First-principles data

Q: What does DFT (r2SCAN) give for Al₄S₄TeSe (Imm2)?
A: The cell volume per atom is 25.2 Å³/atom.

Q: What does DFT (PBEsol) give for cotunnite (PbCl₂)?
A: The Debye temperature (elastic) is 149.6 K.
In the lab, it shows a Debye temperature of 148.7 K (orthorhombic, 298 K, from elastic constants, from Hill average velocities, Brillouin scattering elastic constants).